1. Cs2PbSnBr6 (P4/mmm), -2.4% biaxial strain in the (110) plane: PBE+D3 calculated direct band gap 0.979 eV
2. Zr₂GeSiO₈ (P3m1): PBE0@PBE calculated direct band gap 6.379 eV